Simulation summary

crystal & space group & method & remark & enthalpy of mixing ΔH$_{mix}$ from the P$\bar{4}$3m end members BeCd$_3$Se$_4$ and BeCd$_3$Te$_4$ [meV/atom] \\
\hline
BeCd$_3$Te$_3$Se & R3m & Hartree-Fock+SOC & - & 15.04 \\
BeCd$_3$Te$_2$Se$_2$ & Cmm2 & LDA (VWN) & doubtful: it includes the strain energy of another functional's geometry & 17.18 \\